Calculated properties

crystal, space group, case, theory, remark, ¹⁷O HFC principal value Aii (lowest in magnitude) [MHz], oxygen-17 hyperfine interaction tensor eigenvalue with the middle absolute value [MHz], largest-magnitude principal value of the ¹⁷O hyperfine tensor [MHz], core spin-polarisation contribution to A_iso(¹⁷O) [MHz]
hafnium oxide, No. 29, "Zr–Y defect pair (Zr_Hf–Y_Hf), charge +1, spin 1, about C1 symmetry, nucleus: O with 2 Hf at 2.02 to 2.12 Å and 1 Y at 2.42 Å, 2.34 Å from the atom with the most spin", HSE06, the electron may be partly the host's own, 7.67, 9.02, -80.0, 25.5